Computed values

Q: What does MACE-MPA-0 (machine-learned potential) give for LaBiAl<sub>2</sub>O<sub>6</sub> in R32?
A: The formation energy from the elements is -2.8 eV/atom.

Task: estimate the PET-OMAD-S (machine-learned potential) result for Hg<sub>2</sub>InVAs<sub>4</sub> in I-4.
Answer: formation energy from the elements 0.1 eV/atom

Q: What does PBE+D3(BJ) give for Zr<sub>2</sub>TiMoSe<sub>8</sub> in P2/m?
A: The formation energy from the elements is -1.0 eV/atom.

Task: estimate the PW91 result for HfTiVN<sub>3</sub> in P-3m1 (P-3m1 order with 33% unlike pairs) (remark: doubtful: it includes the strain energy of another functional's geometry).
Answer: formation energy from the elements -1.4 eV/atom